Calculated properties

| formula | system | functional | remark | reaction energy from total electronic energies [eV] | free energy change of the reaction at 200 °C, 1 bar of each gas [eV] | free energy change of the reaction at 300 °C, 1 bar of each gas [eV] | free energy change of the reaction at 400 °C, 1 bar of each gas [eV] |
|---|---|---|---|---|---|---|---|
| reaction Ru(Me-amd)2(CO)2(g) + 4 Zn(C2H5)2(g) → Ru(s) + 4 Zn(g) + 10 C2H4(g) + 4 HCN(g) + 2 CO(g) + 7 H2(g) | Me-amd: N,N'-dimethylacetamidinate | rev-vdW-DF2 | this method missed its lab check, putting depositions too far uphill | 18.17 | 1.81 | -1.10 | -4.01 |
| the reaction MoF5(g) + 5/2 H2(g) → Mo(s) + 5 HF(g) | - | rev-vdW-DF2 | this method missed its lab check, putting depositions too far uphill | 0.62 | -0.01 | -0.21 | -0.41 |